Simulation summary

- ZrNbWO6(AsO4) in P2, No. 3: r2SCAN+rVV10 mean atomic volume 13.3 Å3/atom